Simulation summary

BaTi$_{2}$O$_{5}$ [C2, monoclinic] by r2SCAN -> shear modulus 70 GPa, Young's modulus 180 GPa
wolframite InTaO4 [P2/c] by r2SCAN -> shear modulus 76 GPa, Young's modulus 202 GPa
paraelectric LiNbO$_{3}$ [R-3c, rhombohedral] by r2SCAN+rVV10 -> shear modulus 103 GPa, Young's modulus 255 GPa; vs experimental value: LiNbO3 (R3c): shear modulus 68 GPa, Young's modulus 170 GPa
HfCo$_{5}$ [F-43m, cubic] by r2SCAN -> shear modulus 69 GPa, Young's modulus 184 GPa
Th6Pd16Al7 [Fm-3m] by r2SCAN -> shear modulus 45 GPa, Young's modulus 120 GPa
ordered GaSb$_{0.2}$As$_{0.8}$ [I-4, tetragonal] by r2SCAN+rVV10 -> shear modulus 45 GPa, Young's modulus 111 GPa
MnCo [Pm-3m, cubic] by r2SCAN -> shear modulus 119 GPa, Young's modulus 300 GPa
NaMgSnPS [P6$_{3}$mc, hexagonal] by r2SCAN+rVV10 -> shear modulus 14 GPa, Young's modulus 38 GPa
Li$_{2}$ZnSiSe$_{4}$ [Pmn2$_{1}$, orthorhombic] by r2SCAN+rVV10 -> shear modulus 17 GPa, Young's modulus 46 GPa
SrZnSi [P63/mmc] by r2SCAN -> shear modulus 41 GPa, Young's modulus 99 GPa
TaNb$_{3}$Co$_{2}$Si$_{4}$ [Pmm2, orthorhombic] by r2SCAN -> shear modulus 140 GPa, Young's modulus 347 GPa
BaCu$_{2}$Al [R-3m, rhombohedral] by r2SCAN -> shear modulus 22 GPa, Young's modulus 59 GPa
Mg$_{4}$Rh$_{3}$Pt$_{9}$ [Pm-3m, cubic] by r2SCAN -> shear modulus 89 GPa, Young's modulus 232 GPa
Si2P2H7 [P-1] by r2SCAN -> shear modulus 3 GPa, Young's modulus 7 GPa
α-SnO [P4/nmm, tetragonal] by r2SCAN -> shear modulus 25 GPa, Young's modulus 62 GPa
Sc$_{6}$N$_{5}$ [C2/m, monoclinic] by r2SCAN -> shear modulus 137 GPa, Young's modulus 325 GPa
LiZn5Ti12O30 [Amm2] by r2SCAN -> shear modulus 58 GPa, Young's modulus 157 GPa
LiRe$_{2}$Al [P4mm, tetragonal] by PBEsol -> shear modulus 113 GPa, Young's modulus 278 GPa
ZnNiGeO4 [P4122] by r2SCAN+U -> shear modulus 83 GPa, Young's modulus 218 GPa
Na$_{2}$Pd$_{2}$In [Immm, orthorhombic] by r2SCAN+rVV10 -> shear modulus 19 GPa, Young's modulus 50 GPa
Y$_{2}$CoIn [P4/mmm, tetragonal] by r2SCAN -> shear modulus 41 GPa, Young's modulus 102 GPa
Ta [P4132] by r2SCAN -> shear modulus 16 GPa, Young's modulus 46 GPa; vs experimental value: Ta (bcc, Im-3m): shear modulus 69.2 GPa (polycrystal, 298 K); Ta (body-centered cubic, Im-3m): Young's modulus 186 GPa (298 K)
Cs$_{2}$PtO$_{2}$ [I4/mmm, tetragonal] by r2SCAN+rVV10 -> shear modulus 10 GPa, Young's modulus 28 GPa
Zn$_{3}$TeO$_{4}$F$_{4}$ [P2/m, monoclinic] by r2SCAN+rVV10 -> shear modulus 53 GPa, Young's modulus 141 GPa